Calculated properties

- C3H6Cl6Si3 (P-1, No. 2), external pressure of 2 GPa: rVV10 (remark: doubtful) CBM effective mass 2.30 m_e
- ScHfNO2 (I212121, No. 24), (001) biaxial strain, ε_∥ = +2%, ε_⊥ = 0: mBEEF CBM effective mass 0.73 m_e